ωB97X-D3(BJ) run on gaseous CoCp(CO)(CNMe)⁻, doublet, anion of: carbonyl(cyclopentadienyl)(methyl isocyanide)cobalt finished: minimum Co–C distance between central atom and ligand = 1.800 angstrom, max. central atom-ligand distance d(Co-C) = 2.384 angstrom, angle C-Co-C = 100 °, θ_min(C–Co–Cp) = 129 °, greatest angle between the Co–C and Co–Cp vectors = 131 °